| crystal | case | functional | remark | (+1/0) charge transition level above the a-HfO<sub>2</sub> VBM [eV] | E<sub>CBM</sub>(a-HfO<sub>2</sub>) − ε(+1/0) [eV] | (+1/0) charge transition level above the a-SiO<sub>2</sub> VBM [eV] | E<sub>CBM</sub>(a-SiO<sub>2</sub>) − ε(+1/0) [eV] |
|---|---|---|---|---|---|---|---|
| O interstitial near the amorphous HfO<sub>2</sub>/amorphous SiO<sub>2</sub> interface | 4.0 Å inside a-SiO<sub>2</sub> from interface 1, coordinated by 2 O (q = +2) or 3 Hf (q = -2) | HSE06 | one site in one model; the defect moves or rebonds away from this site; its depth differs with its charge; this method missed its lab check | 1.12 | 4.44 | 1.90 | 5.57 |